DFT results

- elementary step CH3C(C)CCH3* + * → CH3C(C)CCH2* + H* on Ru(0001): r²SCAN+rVV10//rev-vdW-DF2 (remark: the same calculation in rev-vdW-DF2 missed its lab check) E_TS − E_IS, with the adsorbed reactant as initial state 0.35 eV